Computed values

Ba3Ga(BO3)3 [R-3, no. 148] / r2SCAN meta-GGA / 1D u_rms(Ba) at 0 K: 0.036 angstrom / 1D u_rms(Ga) at 0 K: 0.037 angstrom / 1D u_rms(B) at 0 K: 0.052 angstrom / 1D u_rms(O) at 0 K: 0.058 angstrom
TiTa2O6 [P42/mnm, no. 136], at 600 K / r2SCAN+U / percentage ratio of third-order to harmonic forces under classical thermal sampling: 24 / four-phonon scattering as a percentage of all scattering of heat-carrying phonons: 13 / 100 × κC/(κP + κC): 18